Be8Si8Sb15Se in C2 was studied in HSEsol, where its computed E$_{gap}$ equals 0.0 eV.
Ca$_{4}$ZrTi$_{3}$O$_{12}$ in P-1, #2 was studied in HSE06, where its computed E$_{gap}$ equals 4.0 eV.
Within r²SCAN, MgB$_{9}$N in R-3m, #166 is found to have a computed E$_{gap}$ of 1.9 eV.
Within HSE06, Ag$_{3}$BiTe$_{4}$ in I-42m, #121 is found to have a computed E$_{gap}$ of 0.0 eV.
KGeP in P63mc was studied in HSE06, where its computed E$_{gap}$ equals 1.4 eV.
Within r²SCAN, MnFe$_{8}$ in R-3, #148 is found to have a computed E$_{gap}$ of 0.0 eV.
Within r²SCAN, ScCu3Al2 in P-3m1 is found to have a computed E$_{gap}$ of 0.0 eV.
Within HSE06, ZnGe$_{2}$O$_{5}$ in Cmcm, #63 is found to have a computed E$_{gap}$ of 3.5 eV.
Mg$_{2}$Ge$_{3}$O$_{8}$ in P4$_{3}$32, #212 was studied in HSE06, where its computed E$_{gap}$ equals 5.4 eV.
Within HSE06, In$_{3}$AsSe$_{6}$ in P-1, #2 is found to have a computed E$_{gap}$ of 1.4 eV.
Within G0W0 with spin-orbit coupling, ordered Mg$_{0.25}$Cd$_{0.75}$S in Pmn2$_{1}$, #31 is found to have a computed E$_{gap}$ of 3.2 eV.
BaIr$_{2}$Zn$_{2}$ in I4/mmm, #139 was studied in r²SCAN, where its computed E$_{gap}$ equals 0.0 eV.